r2SCAN+rVV10 run on zinc-blende magnesium selenide in F4̄3m finished: mass per unit volume = 3.30 g/cm³, decomposition energy (negative if stable) = 19 meV/atom, cohesive energy Ec = 3.71 eV per atom [measured: MgSe (cubic): density = 4.2 g/cm³; MgSe (phase not stated): cohesive energy = 662 kJ/mol, or 3.43 eV per atom (heats of formation)]
r2SCAN run on PrAuAl₂ in R3̄m finished: mass per unit volume = 7.95 g/cm³, decomposition energy (negative if stable) = 74 meV/atom, density of states at the Fermi level = 0.58 per eV per atom
r2SCAN run on FePt₁₅Sc₁₆O₅₆ in R3̄m finished: mass per unit volume = 8.01 g/cm³, cohesive energy Ec = 5.73 eV per atom
r2SCAN run on Ag2ZnGeTe4 in I-42m finished: mass per unit volume = 5.86 g/cm³, decomposition energy (negative if stable) = 30 meV/atom, cohesive energy Ec = 2.71 eV per atom
r2SCAN run on CeNi₂Al₃ in P6/mmm finished: mass per unit volume = 5.82 g/cm³, decomposition energy (negative if stable) = 13 meV/atom, cohesive energy Ec = 4.62 eV per atom, density of states at the Fermi level = 0.66 per eV per atom
r2SCAN+rVV10 run on Bi2GeO5 in Cmc21 finished: mass per unit volume = 8.26 g/cm³, decomposition energy (negative if stable) = -1 meV/atom, cohesive energy Ec = 4.52 eV per atom
r2SCAN+rVV10 run on Bi₂Ge₃Te₆ in R3m finished: mass per unit volume = 6.93 g/cm³, decomposition energy (negative if stable) = 58 meV/atom, cohesive energy Ec = 3.05 eV per atom, density of states at the Fermi level = 0.10 per eV per atom [measured: density = 7.15 g/cm³ (directly measured density)]
r2SCAN+rVV10 run on SbSeS₅ in P1 finished: mass per unit volume = 3.03 g/cm³, decomposition energy (negative if stable) = 106 meV/atom, cohesive energy Ec = 2.99 eV per atom
r2SCAN run on Li7Ti11O24 in C2/m finished: mass per unit volume = 3.63 g/cm³, decomposition energy (negative if stable) = 0 meV/atom, cohesive energy Ec = 6.20 eV per atom, density of states at the Fermi level = 0.16 per eV per atom
r2SCAN run on Li₃Ag₇Sn₂ in I4/mmm finished: mass per unit volume = 7.94 g/cm³, decomposition energy (negative if stable) = 35 meV/atom, cohesive energy Ec = 2.77 eV per atom, density of states at the Fermi level = 0.23 per eV per atom
r2SCAN+rVV10 run on Ag2HgGeTe3S in Cm finished: mass per unit volume = 6.47 g/cm³, decomposition energy (negative if stable) = 35 meV/atom, cohesive energy Ec = 2.82 eV per atom
r2SCAN+rVV10 run on HgCd₂S₃ in Cc finished: mass per unit volume = 5.72 g/cm³, decomposition energy (negative if stable) = 18 meV/atom, cohesive energy Ec = 2.69 eV per atom